[PBEsol on HSE06 geometries] HfO2 (space group Pca21), W_Hf center, charge -1, spin 3/2, about C1 symmetry, nucleus: O with 3 Hf at 2.03 to 2.12 Å, 2.79 Å from the atom with the most spin (remark: the electron may be partly the host's own): isotropic ¹⁷O hyperfine constant A_iso = -10.3 MHz, ¹⁷O dipolar hyperfine coupling T (A∥ = a_iso + 2T) = -1.05 MHz, oxygen-17 quadrupole coupling constant (QCC) = 0.82 MHz, net spin within the atom's Voronoi cell = 0.045 electrons
[DD-PBE0 on HSE06 geometries] HfZrO4 (space group Pc), Ta on Hf's site next to interstitial H, polar orthorhombic phase, Hf and Zr in alternate (001) planes, charge -1, spin 1/2, about C1 symmetry, nucleus: O with 2 Zr at 2.05 to 2.16 Å, 1 Hf at 2.06 Å and 1 Ta at 2.75 Å, 2.75 Å from the atom with the most spin: isotropic ¹⁷O hyperfine constant A_iso = -10.2 MHz, ¹⁷O dipolar hyperfine coupling T (A∥ = a_iso + 2T) = -0.83 MHz, oxygen-17 quadrupole coupling constant (QCC) = -1.09 MHz, net spin within the atom's Voronoi cell = 0.011 electrons
[DD-PBE0 on HSE06 geometries] baddeleyite (ZrO2), Tc_Zr center, charge 0, spin 3/2, about C1 symmetry, nucleus: O with 1 Tc at 2.02 Å and 2 Zr at 2.12 to 2.18 Å, 2.02 Å from the atom with the most spin: isotropic ¹⁷O hyperfine constant A_iso = 0.26 MHz, ¹⁷O dipolar hyperfine coupling T (A∥ = a_iso + 2T) = 2.83 MHz, oxygen-17 quadrupole coupling constant (QCC) = -3.78 MHz, net spin within the atom's Voronoi cell = 0.091 electrons
[DD-PBE0 on HSE06 geometries] α-Al2O3 (space group R-3c), Cd on Al's site, charge 0, spin 1/2, about C1 symmetry, nucleus: O with 3 Al at 1.82 to 1.95 Å and 1 Cd at 2.23 Å, 2.67 Å from the atom with the most spin: isotropic ¹⁷O hyperfine constant A_iso = -4.97 MHz, ¹⁷O dipolar hyperfine coupling T (A∥ = a_iso + 2T) = -9.41 MHz, net spin within the atom's Voronoi cell = 0.051 electrons
[r²SCAN on HSE06 geometries] beta-Ga2O3 (space group C2/m), Ag_Ga center, charge +1, spin 1/2, on the Ga site with 6 O at a mean 2.00 Å, about C1 symmetry, nucleus: O with 3 Ga at 1.87 to 2.04 Å and 1 Ag at 2.22 Å, 4.36 Å from the atom with the most spin (remark: in a test radical the isotropic part was over 25% off the all-electron value): isotropic ¹⁷O hyperfine constant A_iso = -56.8 MHz, ¹⁷O dipolar hyperfine coupling T (A∥ = a_iso + 2T) = -30.1 MHz
[r²SCAN on HSE06 geometries] rutile TiO2, Mn_Ti center, charge -1, spin 2, about D2h symmetry, nucleus: O with 3 Ti at 1.95 Å, 4.55 Å from the atom with the most spin, mean of 2 alike (remark: in a test radical the isotropic part was over 25% off the all-electron value): isotropic ¹⁷O hyperfine constant A_iso = -0.26 MHz, ¹⁷O dipolar hyperfine coupling T (A∥ = a_iso + 2T) = -0.22 MHz
[PBEsol on HSE06 geometries] rutile GeO2, N_O–N_O pair, charge 0, spin 1, about C2h symmetry, nucleus: O with 3 Ge at 1.88 to 1.90 Å, 2.69 Å from the atom with the most spin, mean of 4 alike: isotropic ¹⁷O hyperfine constant A_iso = -0.63 MHz, ¹⁷O dipolar hyperfine coupling T (A∥ = a_iso + 2T) = -1.80 MHz, oxygen-17 quadrupole coupling constant (QCC) = 7.45 MHz, net spin within the atom's Voronoi cell = 0.020 electrons
[r²SCAN on HSE06 geometries] HfSiO4 (space group I41/amd), Si_Hf–F_O pair, charge 0, spin 1/2, about C1 symmetry, nucleus: O with 1 Si at 1.60 Å and 1 Hf at 2.15 Å, 2.45 Å from the atom with the most spin (remark: in a test radical the isotropic part was over 25% off the all-electron value): isotropic ¹⁷O hyperfine constant A_iso = -93.9 MHz, ¹⁷O dipolar hyperfine coupling T (A∥ = a_iso + 2T) = -7.95 MHz